Simulation summary

## single gas-phase pair of neutral Li and Ir atoms, lowest-lying state found, central collision (b = 0), energy in the centre-of-mass frame
scalar-relativistic PBE0 results
remark: not checked against measurements
distance of closest approach (at 300 eV): 0.536 Å
distance of closest approach (at 1000 eV): 0.353 Å
distance of closest approach (at 3000 eV): 0.2214 Å

## an isolated pair of neutral Sr and Mo atoms, lowest electronic state found, head-on collision, by centre-of-mass energy
scalar-relativistic CCSD(T) results
remark: not checked against measurements
distance of closest approach (at 10 eV): 1.692 Å
distance of closest approach (at 30 eV): 1.442 Å
distance of closest approach (at 100 eV): 1.158 Å
distance of closest approach (at 300 eV): 0.910 Å
distance of closest approach (at 1000 eV): 0.652 Å
distance of closest approach (at 3000 eV): 0.4659 Å

## single gas-phase pair of neutral La and Lu atoms, lowest-lying state found, central collision (b = 0), energy in the centre-of-mass frame
scalar-relativistic Hartree-Fock results
remark: not checked against measurements
distance of closest approach (at 1000 eV): 0.748 Å
distance of closest approach (at 3000 eV): 0.552 Å

## single gas-phase pair of neutral Cr and Xe atoms, lowest-lying state found, central collision (b = 0), energy in the centre-of-mass frame
scalar-relativistic CCSD(T) results
remark: not checked against measurements
distance of closest approach (at 1 eV): 2.370 Å
distance of closest approach (at 3 eV): 2.088 Å
distance of closest approach (at 30 eV): 1.458 Å
distance of closest approach (at 100 eV): 1.143 Å
distance of closest approach (at 300 eV): 0.876 Å
distance of closest approach (at 1000 eV): 0.619 Å

## single gas-phase pair of neutral Mo and Pd atoms, lowest-lying state found, central collision (b = 0), energy in the centre-of-mass frame
scalar-relativistic Hartree-Fock results
remark: not checked against measurements
distance of closest approach (at 3 eV): 2.016 Å
distance of closest approach (at 10 eV): 1.698 Å
distance of closest approach (at 30 eV): 1.415 Å
distance of closest approach (at 100 eV): 1.142 Å
distance of closest approach (at 300 eV): 0.915 Å
distance of closest approach (at 1000 eV): 0.689 Å

## single gas-phase pair of neutral He and Ru atoms, lowest-lying state found, central collision (b = 0), energy in the centre-of-mass frame
scalar-relativistic ωB97M-V results
remark: not checked against measurements
distance of closest approach (at 1000 eV): 0.2678 Å
distance of closest approach (at 3000 eV): 0.1505 Å

## single gas-phase pair of neutral Tc and Rh atoms, lowest-lying state found, central collision (b = 0), energy in the centre-of-mass frame
scalar-relativistic r²SCAN results
remark: not checked against measurements; r2SCAN's free Tc atom has a configuration that isn't the lowest in CCSD(T)
distance of closest approach (at 1 eV): 1.723 Å
distance of closest approach (at 3 eV): 1.654 Å
distance of closest approach (at 10 eV): 1.515 Å
distance of closest approach (at 30 eV): 1.343 Å
distance of closest approach (at 100 eV): 1.121 Å
distance of closest approach (at 300 eV): 0.908 Å

## an isolated pair of neutral La atoms, lowest electronic state found, head-on collision, by centre-of-mass energy
scalar-relativistic MP2 results
remark: not checked against measurements; less sure, as one determinant describes the pair poorly
distance of closest approach (at 100 eV): 1.345 Å